| Formula | Space group | Method | Formation energy [eV/atom] |
|---|---|---|---|
| PbGe₂Si₂ | No. 160 | DFT (r2SCAN) | 0.23 |